* Mg4Au4GaHg3 (P-43m): MACE-MPA-0 (machine-learned potential) bulk modulus 52 GPa
* B5N3PAs (Imm2): PET-OMAD-S (machine-learned potential) bulk modulus 246 GPa
* Pd2InGa (P4/mmm): HSE06 bulk modulus 137 GPa
* MgY3N (Pm-3m): PBEsol bulk modulus 77 GPa